Q: What does r2SCAN+rVV10 give for antipolar orthorhombic (Pbca) Hf0.5Zr0.5O2 with Be on 3.12% of the cation sites and compensating vacancies on 1.56% of the O sites (clamped to the polar phase's (001) plane at +2% biaxial strain, in its own lowest orientation, one quasi-random Zr16Hf15BeO63 cell)?
A: The average Bader charge per Be atom is 1.75 e, the average Bader charge per Hf atom is 2.73 e, the average Bader charge per Zr atom is 2.69 e and the average Bader charge per O atom is -1.36 e.